r2SCAN on HSE06 geometries run on baddeleyite-type hafnium(IV) oxide, Sn_Hf-Liᵢ, charge 0, spin 1/2, about C1 symmetry, nucleus: O with 3 Hf at 2.15 to 2.23 Å and 1 Sn at 2.17 Å, 2.17 Å from the atom with the most spin (remark: this charge is never the stable one; in a test radical the isotropic part was over 25% off the all-electron value) finished: ¹⁷O Fermi contact term = -58.9 MHz, uniaxial hyperfine constant b of the oxygen-17 nucleus (A∥ = a + 2b) = -9.98 MHz
HISS run on As on Ga's site with added H near the interface of Al2O3 on cation-terminated In0.5Ga0.5As(001), 0.6 Å inside In₀.₅Ga₀.₅As from interface 1, the cation-terminated top In₀.₅Ga₀.₅As (001) surface capped by Al₂O₃ (remark: one site in one model; one charge is only metastable; the passivant doesn't stay bonded at the defect; the same calculation in HSE06 missed its lab check) finished: ε(0/-1) − E_VBM, In₀.₅Ga₀.₅As = 1.25 eV
rev-vdW-DF2 run on clean TaC(100) with adsorbed CO, adsorbed as the whole molecule, 0.78 per square nanometre (remark: the same calculation in r2SCAN+rVV10 missed its lab check) finished: adsorption energy, defined as E(adsorbate/surface) − E(surface) − E(free adsorbate) = -1.19 eV
G0W0@ωB97X-D3(BJ)//ωB97X-D3(BJ) run on gaseous SrBr2, name: strontium dibromide finished: electron binding energy of occupied level 1, numbered downward from the highest with degenerate levels taken together = 10.1 eV
HSE06 + transition-state theory with r2SCAN prefactors run on hydrogen interstitial in melt-quenched amorphous InGaZnO₄ (270 K/ps) (remark: a learned potential made the glass; the activation energy is too high, to judge by measurements) finished: standard deviation across samples of the Arrhenius activation energy of defect diffusion, charge state +1, 100 to 400 °C = 0.24 eV
HSE06 run on alpha-quartz SiO2 [P3221], C on Si's site next to a vacancy of O, net spin 0 μB at charge +2 and 1 μB at charge +1, in a metastable form at charge +1 (remark: one charge is never the lowest (negative U); an unsure charge correction; such energies were too low in their lab check) finished: Eem^vert (e⁻ capture, initial q = +2) = 1.34 eV, vertical optical ionization energy, electron to the conduction band, initial charge state +1 = 6.04 eV, classical (Franck-Condon) emission energy for radiative hole capture at charge +1 = 1.78 eV, vertical optical ionization energy, hole to the valence band, initial charge state +2 = 6.48 eV
transition-state theory on RPBE with r2SCAN+rVV10's prefactor run on a single Co adatom on Mo(110) with Zn in a quarter of its top layer (remark: not checked against measurements; the added element's arrangement is assumed; the prefactor is assumed, and may be tenfold off) finished: per-path rate constant for adatom exchange with a surface atom at 25 °C = 0.32 s⁻¹, per-path rate constant for adatom exchange with a surface atom at 100 °C = 120 s⁻¹, per-path rate constant for adatom exchange with a surface atom at 250 °C = 110000 s⁻¹, per-path rate constant for adatom exchange with a surface atom at 400 °C = 4.7e+06 s⁻¹
HSE06 on r2SCAN+rVV10 geometries run on an antiparallel bilayer of H-WTe2 on HfS2 in AbC AcA stacking, sites lettered from the bottom, anions in capitals, strained to a common lattice (remark: not checked against measurements; rough, as the gap is nearly or fully closed) finished: theoretical energy gap = 0.1 eV
HSE06 on r2SCAN geometries run on InAlP₂ (P-4m2) with a substitutional Sn concentration of 6.8×10²⁰/cm³ (6.25% of In lattice sites), ordered-alloy model without spin-orbit coupling, periodic arrangement of neutral dopant atoms, undoped bulk r2SCAN cell dimensions (remark: not checked against measurements) finished: theoretical energy gap of the pure host crystal = 2.267 eV
HSE06 ΔSCF on r2SCAN geometries run on amorphous In-Ga-Zn-O (In:Ga:Zn = 3:1:1), In atom (with a share of the trapped electrons; neighbours O at 2.17, 2.28, 2.36, 2.36 and 2.37 Å; nearest metal In at 2.85 Å; 2.47 Å from the defect) at interstitial H (charge -1; as a hydroxyl; nearest metals Zn at 2.3 Å, In at 2.5 Å, Zn at 2.5 Å, In at 2.7 Å and In at 3.0 Å) (remark: not checked against measurements; a learned potential made the glass; metals trap two of the electrons, and in HSE06 such forms are almost never as stable as charge +1; without the cell's charged background, about 0.2 eV higher per unit of positive charge) finished: core-electron binding energy shift ΔCEBE of In 3d from the In mean in the defect-free film = 0.04 eV
RPBE on r2SCAN geometries run on Sb on Ta's site in amorphous Ta50Si20N30, mean over sites (remark: not checked against measurements; a learned potential made the glass) finished: E_sub with μ_Sb and μ_Ta set to the bulk elements = 2.84 eV
RPBE on rescaled r2SCAN geometries run on TiAl (titanium monoaluminide) [P4/mmm, no. 123], one Br atom captured by the Ti monovacancy, Br with 4 Ti and 8 Al neighbors (remark: not checked against measurements; run without spin, though r2SCAN would give the crystal moments) finished: ZPE-uncorrected E_bind(Br_i–vacancy) with attraction taken as positive = 3.38 eV, zero-point-corrected vacancy binding energy E_bind of interstitial Br (ZPE from r2SCAN, positive when binding is favorable) = 3.40 eV
PBEsol ΔSCF on r2SCAN+rVV10 geometries run on hydroxylated m-ZrO₂(1̄11) at a bridging OH coverage of 4.5 nm⁻², surface O atom (bonded to 3 Zr, and to Hf of the adsorbate; 1.0 Å below the adsorbate-free surface's top heavy atom) beside the adsorbed product of the step O-Hf(NEtMe)3* + H2O → O-Hf(NEtMe)2(OH)* + HNEtMe (earlier: Hf(NEtMe)4 binds at O-H and loses NEtMe as HNEtMe), adsorbate coverage of 0.75 per nm² (remark: its lab check passed, but had no case like this; the product may have lower forms) finished: O 1s BE (vs. E_vac of the adsorbate-free surface, one-point calibration to experiment) = 534.77 eV, O 1s core-level shift with respect to the substrate line = -0.06 eV
harmonic transition-state theory on optB88-vdW//rev-vdW-DF2 run on step Ru(1,3-CHD)(CO)* ⟶ Ru(CO)* + 1,3-CHD* on the (101̄5) surface of Ru, chd: 1,3-cyclohexadiene (remark: the same calculation in rev-vdW-DF2 missed its lab check on barriers; an adsorbate's ring lies on the surface, and has nearly left its metal) finished: log10 of the forward rate constant in s⁻¹ at 200 °C = 6.8, log10 of the forward rate constant in s⁻¹ at 300 °C = 8.0, log10 of the forward rate constant in s⁻¹ at 400 °C = 8.9
HSE06 run on O_i point defect near the interface of a-HfO₂ on a-InGaZnO₄, 5.5 Å from interface 2 in a-HfO₂, coordinated by 2 Hf and 1 O in the +2 charge state and by 3 Hf in the -2 charge state (remark: one site in one model; the defect moves or rebonds away from this site) finished: total spin magnetic moment (q = 0) = 0.00 μ_B, d_min of the O atom (bond to Hf, q = 0) = 2.061 Å, Q(O) from IAO analysis, charge state 0 = -0.75 e
B3LYP-D4/C-PCM with 12 explicit outer waters run on [Mo(C₄H₃O₆)(OH)(H₂O)₂] in aqueous solution, octahedral, triplet, ligand bound by 1 alcohol O and 2 carboxyl O, protonated at alcohol O; ligand, in any protonation state: L-tartrate finished: mean interatomic distance from Mo to the ligand's alcoholic O = 1.925 Å, Mo–O(ligand carboxyl) bond distance (mean) = 2.137 Å, Mo–O(H) bond length (avg.) = 1.903 Å, average molybdenum–water bond length = 2.095 Å, count of donated hydrogen bonds to outer-sphere water = 5, no. of H-bonds accepted from outer H₂O = 4
LDA + Landauer transport run on Ni substituting for Al at the Σ3 (111)[1-10] symmetric tilt grain boundary in CsCl-type RuAl, 6.49 solute atoms per nm² (remark: the same calculation in r2SCAN missed its lab check on pure metals' clean boundaries; the functionals differ widely on the added resistance; the functionals differ on the solute's moment; may not be converged; its magnetic state is unsure) finished: specific resistance for spin-up electrons = 3.48 fΩ m², specific resistance, ↓ spin channel only = 3.48 fΩ m²
BEEF-vdW on rev-vdW-DF2 geometries run on bare tetragonal SrTiO3(001), SrO-ended, ordered monolayer of the phosphonic acid C10H6F17O3P (R-PO(OH)2 → RPO3H* + H*, R = 1H,1H,2H,2H-perfluorodecyl, H* on a surface anion) (remark: this kind of calculation missed its lab check; at one density or more, protons moved, so the layer isn't quite the equation's product; at one density or more, includes a rearrangement of the surface) finished: packing density with the lowest energy per molecule among 1.65, 2.2 and 3.3 = 2.20 molecules/nm²
G0W0@ωB97X-D3(BJ)//ωB97X-D3(BJ) run on gaseous n-C5H12, name: pentane finished: electron binding energy of occupied level 1, numbered downward from the highest with degenerate levels taken together = 11.5 eV, electron binding energy of occupied level 2, numbered downward from the highest with degenerate levels taken together = 11.8 eV, electron binding energy of occupied level 3, numbered downward from the highest with degenerate levels taken together = 11.9 eV, electron binding energy of occupied level 4, numbered downward from the highest with degenerate levels taken together = 12.3 eV, electron binding energy of occupied level 5, numbered downward from the highest with degenerate levels taken together = 12.7 eV, electron binding energy of occupied level 6, numbered downward from the highest with degenerate levels taken together = 13.5 eV
HISS + one-dimensional multiphonon theory with HSE06 coupling run on MgO (magnesium monoxide), Hf_Mg defect, μ_tot(q = +1) = 1 μB, μ_tot(q = 0) = 2 μB (remark: the carrier changes its orbital on the way; from an extrapolated curve; other routes probably dominate; such values missed their lab check badly, and real capture can be far faster) finished: direct multiphonon electron capture cross-section at 300 K, charge state +1 = 1.8e-18 cm²
CCSD(T)//ωB97X-D3(BJ) run on the gas-phase ion-pair formation e⁻ + Zn(Me-amd) → Zn⁺ + Me-amd⁻ + e⁻, Me-amd: N,N'-dimethylacetamidinato (remark: not checked against measurements) finished: Eth (thermochemical, 0 K) = 9.03 eV
CCSD(T)//ωB97X-D3(BJ) run on gas-phase dissociative ionization e⁻ + SiF3(NEt2) → SiF2(NEt2)⁺ + F + 2 e⁻ (remark: not checked against measurements) finished: Eth (thermochemical, 0 K) = 13.94 eV
r²SCAN run on cubic yttrium sesquioxide [Ia3̄, no. 206], Ge_Y-N_O, charge +1, C1 symmetry, local vibrational mode: the 3rd highest of 4 (remark: its lab check passed, but had no case like this; may lie within the host's longitudinal optical band) finished: harmonic ¹⁴N → ¹⁵N isotope shift for the defect N atom = -4.2 1/cm
rev-vdW-DF2 run on I/TaSi₂(101̄2) (adatom, Si-terminated surface, preadsorbed N(CH₃)₂ at 3.9 nm⁻²), A = 1.53 nm² (remark: this method missed its lab check on clean surfaces; the surface itself rearranges) finished: adsorption energy relative to that on the clean surface (positive = destabilized) = 0.34 eV
RPBE//rev-vdW-DF2 run on the reaction ZrF2* → ZrF* + F* on Al-terminated D023-ZrAl3(110) (remark: the saddle has no imaginary mode on a rigid slab) finished: activation barrier relative to the adsorbed reactant = 0.82 eV
RPBE//r2SCAN+rVV10 run on (0001) surface of β-Si₃N₄ covered by 6.0 NH₂ and 6.0 NH per nm², reaction N-H* + Si(nPr)Cl3 → N-Si(nPr)Cl2* + HCl (first ligand exchange), surface supercell of 1.50 nm² (remark: r2SCAN+rVV10 missed its lab check on barriers) finished: kinetic barrier, largest minimum-to-TS energy rise = 1.27 eV, apparent activation energy (TS relative to the separated reactants) = 1.52 eV
r2SCAN ΔSCF on r2SCAN+rVV10 geometries run on Si(111), with one OH on each top Si atom, surface O atom (bonded to H, and to In of the adsorbate; accepting 2 H bonds from O, donating an H bond to O; 1.3 Å above the adsorbate-free surface's top heavy atom) beside reacted InMe3 (split into C2H7InO (with OH from the slab, with no bond to the surface) and CH3 (on Si)), coverage 0.87 per nm² (remark: its lab check passed, but had no case like this; an idealized termination; other products may be lower) finished: O 1s BE (vs. E_vac of the adsorbate-free surface, one-point calibration to experiment) = 535.62 eV
HSE06 on r2SCAN geometries run on amorphous In-Ga mixed oxide with a molar In-to-Ga ratio of 1:5, Ga atom (bonded to 4 O; 3.66 Å from the defect) at an O vacancy holding one H (charge +1; as H on metal; the missing O was bonded to 1 In and 2 Ga; nearest metals Ga at 1.8 Å, In at 2.3 Å, Ga at 3.0 Å, Ga at 3.6 Å and Ga at 3.7 Å) (remark: such values missed their lab check; a learned potential made the glass; includes a lasting rearrangement of the glass) finished: ⁷¹Ga quadrupolar coupling constant C_Q = 11.7 MHz
ωB97X-D3(BJ) run on the transition state of the gas-phase protolysis SiCl4 + HBr → SiBrCl3 + HCl, singlet path finished: forming H–Cl bond length = 1.41 Å, Mayer bond order of the developing hydrogen–chlorine bond = 0.65
r2SCAN+rVV10 run on wurtzite Zn₀.₆₇Mg₀.₃₃O doped with 4.17% Ca on the cation sites, stress-free, single Zn₃₀Mg₁₆Ca₂O₄₈ special quasirandom structure, collective polarization reversal through the hexagonal-BN-like intermediate (remark: this method missed its lab check; real films switch at far lower fields) finished: intrinsic Ec from the steepest slope of the path (forward) = 10.5 MV/cm, intrinsic coercive field from the maximum slope of the switching path, backward = 10.7 MV/cm
rev-vdW-DF2 run on reaction Rh(Me-amd)(CO)2* + O* → Rh(CO)2* + CH3NC(CH3)(O)NCH3* on Rh(111) precovered with 10.2 O per nm², 1.57 nm² cell, Me-amd: N,N'-dimethylacetamidinate (remark: this method missed its lab check on clean surfaces' barriers; the barrier may be too high, as the path starts above the reactants' lowest state; DFT didn't follow the whole path; the clean surface's cell may differ in width; the clean surface's value is doubtful) finished: ΔEa,app (covered − clean), with gas-phase reference states = 5.49 eV
RPBE on rescaled rev-vdW-DF2 geometries run on B_ad on Ti₅Si₃(0001) (mixed Si/Ti termination), 2.1 B atoms per nm², energetically preferred site (remark: the same calculation in rev-vdW-DF2 missed its lab check on pure metals) finished: E_ads(B) vs. BH₃(g) − 3/2 H₂(g) (exothermic if < 0) = -0.18 eV